chalcopyrite CuGaSe₂, neutral V_Se defect, 32-atom cell, from the pure elements
functional: PBE
remark: doubtful: it includes the strain energy of another functional's geometry
formation energy E_f: 2.18 eV